Computed values

| Crystal | System | Method | Remark | Impurity segregation energy with respect to the substitutional position in bulk W (negative = attractive) [eV] |
|---|---|---|---|---|
| W (bcc) sigma-5 (310)[001] symmetric tilt boundary containing S | minimum-energy interstitial configuration, one solute per 0.79 nm² | DFT (r2SCAN) | this method missed its lab check | -3.02 |